| Compound | Space group | System | Method | Remark | Result |
|---|---|---|---|---|---|
| TiSi | Pnma | Br_i, another low-energy configuration, substitutional Br on the Si sublattice with the ejected Si left off-lattice, Br with 5 Ti and 2 Si neighbors and 0.59 Å from the closest Si site of the perfect crystal | r2SCAN+rVV10 on rescaled r2SCAN geometries | not checked against measurements; the lowest interstitial has a host atom off its site, which may take a high barrier to reach; the small cell strains the interstitial, raising its energy | ΔE without ZPE vs. the lowest-energy r2SCAN site (Br next to 5 Ti and 2 Si, host Si off-lattice) 0.05 eV |
| Pd | Fm-3m | Ar_i, another low-energy site, Ar kicks out an Pd and takes its site, Ar next to 13 Pd, host Pd displaced off lattice sites, 0.06 Å from the nearest ideal Pd site | DFT (r2SCAN) | not checked against measurements; run without spin, though r2SCAN would give the crystal moments; the small cell strains the interstitial, raising its energy | E − E_min, E_min being r2SCAN's most stable Ar site (13 Pd neighbours, host Pd off its ideal sites), without zero-point correction 0.06 eV |
| Ta2N | P-31m | C_i, another low site, C next to 6 Ta, host N displaced off the lattice sites, 2.14 Å from the nearest ideal Ta site | PBEsol on rescaled r2SCAN geometries | not checked against measurements; the lowest interstitial has a host atom off its site, which may take a high barrier to reach | energy relative to r2SCAN's most stable site (C next to 6 Ta, host N displaced off the lattice sites), without zero-point energy 0.06 eV |